Calculated properties

CsSc16Hf12B6S24 [P2/m, no. 10]
functional: r2SCAN+rVV10, for its lowest face
surface formation energy per unit area: 0.30 J/m2